First-principles data

1. Ga$_{7}$AlN$_{8}$ (Cm, no. 8): DFT (PBE) calculated largest energy gap near the Fermi level 2.281 eV, calculated gap between the highest occupied and lowest unoccupied levels 2.281 eV